1. gaseous RhCp(CO)(PF3), name: carbonyl(cyclopentadienyl)(trifluorophosphine)rhodium: G0W0@ωB97X-D3(BJ)//ωB97X-D3(BJ) (remark: not checked against measurements) E_B of occupied level 25 (numbered from the HOMO, degenerate levels grouped) 23.0 eV, E_B of occupied level 26 (numbered from the HOMO, degenerate levels grouped) 27.4 eV, E_B of occupied level 27 (numbered from the HOMO, degenerate levels grouped) 34.4 eV, E_B of occupied level 28 (numbered from the HOMO, degenerate levels grouped) 38.0 eV, E_B of occupied level 29 (numbered from the HOMO, degenerate levels grouped) 39.5 eV